DFT results

- BaTi₅Al₃ in P4/mmm: r2SCAN heat of formation -0.08 eV atom⁻¹